gold(III) phosphate (110) (space group No. 15), terminated by half a plane of Au, with 2 O beneath, from the bulk band edges
functional: DFT-HSE06
E_vac − E_VBM: 9.0 eV